Simulation summary

r²SCAN predicts that K2PdCdHgCl8 (Cm, monoclinic) (remark: doubtful: the cell and its end members may not have kept one structure) has an excess enthalpy over a mechanical mixture of C2/m K2PdHg2Cl8 and C2/m K2PdCd2Cl8 of 5.121 meV atom⁻¹.